First-principles data

Formula & Space group & Functional & Result \\
\hline
SrAg$_{5}$Bi$_{3}$ & P$\bar{3}$, trigonal & r²SCAN & energy of formation -0.15 eV per atom \\
TaSn & P$\bar{3}$m1, trigonal & r²SCAN & calculated band gap 0.00 eV \\
Sr$_{3}$O$_{2}$(SO$_{4}$) & P$\bar{1}$, triclinic & r²SCAN & density 4.38 g/cm³; energy above competing phases 66 meV/atom; cohesive energy 5.12 eV/atom \\
AgRuO(PO$_{4}$) & C2/c, monoclinic & r²SCAN+rVV10 & volume 11.4 Å³ per atom \\